Simulation summary

HSE06 gives the Ni_Zn defect in zinc metavanadate (#60) a transition level ε(+2/+1) measured from the VBM of 0.20 eV, a transition level ε(+2/+1) measured down from the CBM of 3.31 eV, a transition level ε(+1/0) measured from the VBM of 0.47 eV, a transition level ε(+1/0) measured down from the CBM of 3.03 eV, a transition level ε(0/-1) measured from the VBM of 3.24 eV and a transition level ε(0/-1) measured down from the CBM of 0.26 eV. HSE06 predicts that interstitial O in orthorhombic LaInO3 (Pnma) has a transition level ε(+2/+1) measured from the VBM of 0.18 eV, a transition level ε(+2/+1) measured down from the CBM of 4.12 eV, a transition level ε(+1/0) measured from the VBM of 0.63 eV, a transition level ε(+1/0) measured down from the CBM of 3.67 eV, a transition level ε(0/-2) measured from the VBM of 2.34 eV and a transition level ε(0/-2) measured down from the CBM of 1.97 eV. r2SCAN with HSE06 band edges predicts that Mn on Be's site in SrBe2N2 (I4/mcm) (remark: further charges may be stable) has a transition level ε(+2/+1) measured from the VBM of 0.85 eV, a transition level ε(+2/+1) measured down from the CBM of 2.22 eV, a transition level ε(+1/0) measured from the VBM of 1.98 eV and a transition level ε(+1/0) measured down from the CBM of 1.09 eV. DD-RSH-CAM predicts that the Mg_Ga defect in CuAu-I Ga0.5Al0.5As has a transition level ε(0/-1) measured from the VBM of 0.04 eV and a transition level ε(0/-1) measured down from the CBM of 1.97 eV. r2SCAN with HSE06 band edges predicts that the Li_Si defect in LiSi2N3 (#36) has a transition level ε(-2/-3) measured from the VBM of 3.35 eV and a transition level ε(-2/-3) measured down from the CBM of 3.15 eV. r2SCAN with HSE06 band edges gives the S_Zn defect in ordered Mg0.25Zn0.75S (#121) (Wyck. 4d, x/a = 0, y/b = 0.5, z/c = 0.25) (remark: further charges may be stable) a transition level ε(+2/+1) measured from the VBM of 0.34 eV, a transition level ε(+2/+1) measured down from the CBM of 3.28 eV, a transition level ε(+1/0) measured from the VBM of 0.78 eV, a transition level ε(+1/0) measured down from the CBM of 2.84 eV, a transition level ε(0/-1) measured from the VBM of 1.95 eV and a transition level ε(0/-1) measured down from the CBM of 1.67 eV. r2SCAN with HSE06 band edges predicts that the H_i defect in strontium copper indium sulfide (SrCuInS3) (#11) has a transition level ε(+1/0) measured from the VBM of 1.30 eV, a transition level ε(+1/0) measured down from the CBM of 0.37 eV, a transition level ε(0/-1) measured from the VBM of 1.38 eV and a transition level ε(0/-1) measured down from the CBM of 0.28 eV. r2SCAN with HSE06 band edges predicts that the Cl_S defect in yttrium thiophosphate (#142) (at (x, y, z) = (0.09, 0.11, 0.0), Wyckoff 32g) (remark: further charges may be stable) has a transition level ε(+1/-1) measured from the VBM of 1.84 eV and a transition level ε(+1/-1) measured down from the CBM of 1.37 eV. PBE0 gives Ga_Zr–Nb_Zr in monoclinic zirconium(IV) oxide (#14) (remark: the host may rearrange around Ga_Zr–Nb_Zr(+2)) a transition level ε(+2/+1) measured from the VBM of 0.75 eV. r2SCAN+rVV10 with HSE06 band edges predicts that the Sr_Ag defect in silver mercuric iodide (#111) has a transition level ε(+1/0) measured from the VBM of 1.15 eV, a transition level ε(+1/0) measured down from the CBM of 0.88 eV, a transition level ε(0/-1) measured from the VBM of 1.40 eV and a transition level ε(0/-1) measured down from the CBM of 0.63 eV. DD-RSH-CAM predicts that interstitial H in ZnSc2S4 (Fd-3m) (remark: further charges may be stable) has a transition level ε(+1/-1) measured from the VBM of 2.00 eV and a transition level ε(+1/-1) measured down from the CBM of 0.03 eV. PBE0 predicts that Hf_In–v_O in indium gallium zinc oxide (#10) (ordered alloy phase) has a transition level ε(+3/+1) measured from the VBM of 2.86 eV. HSE06 gives v_O–v_O in magnesium monoxide a transition level ε(+4/+3) measured from the VBM of 1.67 eV, a transition level ε(+4/+3) measured down from the CBM of 4.87 eV, a transition level ε(+3/+2) measured from the VBM of 2.34 eV, a transition level ε(+3/+2) measured down from the CBM of 4.21 eV, a transition level ε(+2/+1) measured from the VBM of 3.11 eV and a transition level ε(+2/+1) measured down from the CBM of 3.43 eV. r2SCAN+rVV10 with HSE06 band edges predicts that Li on Mg's site in Sr2MgBiSb (Cmc21) has a transition level ε(0/-1) measured from the VBM of 0.03 eV and a transition level ε(0/-1) measured down from the CBM of 1.15 eV. r2SCAN+rVV10 with HSE06 band edges gives the Sb_Te defect in sulvanite Cu3NbTe4 a transition level ε(0/-1) measured from the VBM of 0.24 eV and a transition level ε(0/-1) measured down from the CBM of 1.28 eV. PBE0 predicts that Mg_Al–Mg_Al in sapphire (aluminum(III) oxide) (remark: the host may rearrange around Mg_Al–Mg_Al(+2)) has a transition level ε(+2/+1) measured from the VBM of 0.40 eV.